DFT results

compound & space group & system & functional & result & lab value \\
\hline
CuGa5O8 & P21/m & no spin & r²SCAN & theoretical density 6.09 g/cm³; cohesive energy of the solid 4.80 eV per atom & - \\
ZrSc₂Y₂P₃ & P4/nmm & - & r2SCAN+rVV10 & theoretical density 4.22 g/cm³; E_compound − E_competing phases 110 meV per atom; cohesive energy of the solid 5.51 eV per atom; density of states at the Fermi energy 0.31 per eV per atom & - \\
Fe2O3 & Pna21 & - & r2SCAN+U & theoretical density 4.97 g/cm³; E_compound − E_competing phases 34 meV per atom & Fe2O3 (R-3c): density 5.3 g/cm³ (native mineral) \\
Co₂CuSe₃ & P3m1 & - & r2SCAN+rVV10 & theoretical density 6.79 g/cm³; E_compound − E_competing phases 91 meV per atom; cohesive energy of the solid 3.94 eV per atom; density of states at the Fermi energy 0.44 per eV per atom & - \\
ScCaCF & P6₃mc & - & r²SCAN & theoretical density 2.99 g/cm³; cohesive energy of the solid 5.44 eV per atom & - \\
Co₄Ge & I4/m & - & r²SCAN & theoretical density 8.99 g/cm³; E_compound − E_competing phases 81 meV per atom; cohesive energy of the solid 4.52 eV per atom; density of states at the Fermi energy 0.77 per eV per atom & - \\
In₃C₂ & P321 & - & r²SCAN & theoretical density 5.84 g/cm³; cohesive energy of the solid 4.44 eV per atom; density of states at the Fermi energy 0.32 per eV per atom & - \\
Pd₈Si & I4/mmm & - & r²SCAN & theoretical density 11.16 g/cm³; E_compound − E_competing phases 83 meV per atom; cohesive energy of the solid 4.36 eV per atom; density of states at the Fermi energy 1.11 per eV per atom & - \\
Ru₂W₅Ti₃ & P4/mmm & - & r²SCAN & theoretical density 13.69 g/cm³; E_compound − E_competing phases 20 meV per atom; cohesive energy of the solid 7.01 eV per atom; density of states at the Fermi energy 0.30 per eV per atom & - \\
In₃C & P3̄m1 & - & r²SCAN & theoretical density 6.76 g/cm³; E_compound − E_competing phases 377 meV per atom; cohesive energy of the solid 3.33 eV per atom; density of states at the Fermi energy 0.35 per eV per atom & - \\
Nb₂ZrO₇ & Pmmm & - & r2SCAN+rVV10 & theoretical density 5.27 g/cm³; E_compound − E_competing phases 190 meV per atom; cohesive energy of the solid 6.95 eV per atom & - \\
K3LiGe2Si2 & Pnma & - & r²SCAN & theoretical density 2.33 g/cm³; E_compound − E_competing phases 10 meV per atom; cohesive energy of the solid 2.90 eV per atom & - \\
skutterudite iridium triarsenide & - & - & r2SCAN+rVV10 & theoretical density 9.05 g/cm³; E_compound − E_competing phases -72 meV per atom; cohesive energy of the solid 4.67 eV per atom & density 9.12 g/cm³ (skutterudite, 298 K, X-ray density) \\
SnKAs & P6₃mc & - & r2SCAN+rVV10 & theoretical density 4.16 g/cm³; E_compound − E_competing phases -36 meV per atom; cohesive energy of the solid 2.99 eV per atom & - \\
WMgO₃ & P1̄ & - & r²SCAN & theoretical density 7.97 g/cm³; E_compound − E_competing phases 125 meV per atom; cohesive energy of the solid 6.03 eV per atom & - \\
Al₂CuSbO₆ & P1̄ & - & r2SCAN+rVV10 & theoretical density 5.50 g/cm³; E_compound − E_competing phases 64 meV per atom; cohesive energy of the solid 5.45 eV per atom & - \\
Pd₂CuF₆ & P2₁/c & - & r²SCAN & theoretical density 5.48 g/cm³; E_compound − E_competing phases 7 meV per atom; cohesive energy of the solid 3.48 eV per atom & - \\
copper metasilicate (CuSiO₃) & P2₁/m & - & r2SCAN+U & theoretical density 4.05 g/cm³ & - \\
In₃BiTe₆ & R3m & - & r2SCAN+rVV10 & theoretical density 6.24 g/cm³; E_compound − E_competing phases 31 meV per atom; cohesive energy of the solid 2.90 eV per atom & - \\
LaYTiO5 & P21/c & - & r²SCAN & theoretical density 5.20 g/cm³; E_compound − E_competing phases 4 meV per atom; cohesive energy of the solid 7.08 eV per atom & - \\
TaSnGaO₆ & P312 & - & r2SCAN+rVV10 & theoretical density 7.91 g/cm³; E_compound − E_competing phases 77 meV per atom; cohesive energy of the solid 5.95 eV per atom & - \\
Sc2Ge & Pmma & - & r²SCAN & theoretical density 4.32 g/cm³; E_compound − E_competing phases 39 meV per atom; cohesive energy of the solid 4.76 eV per atom; density of states at the Fermi energy 0.57 per eV per atom & - \\
MoPdBa₂Te₄ & P1 & - & r²SCAN & theoretical density 5.94 g/cm³; E_compound − E_competing phases 63 meV per atom; cohesive energy of the solid 4.03 eV per atom; density of states at the Fermi energy 0.09 per eV per atom & - \\
Hg₃Pt & P4/nmm & - & r²SCAN & theoretical density 13.72 g/cm³; E_compound − E_competing phases 61 meV per atom; cohesive energy of the solid 1.85 eV per atom; density of states at the Fermi energy 0.28 per eV per atom & - \\